Computed values

compound & space group & theory & formation energy [eV per atom] \\
\hline
trigonal NaScPuBr6 & P-31c & r2SCAN+rVV10 & -1.86 \\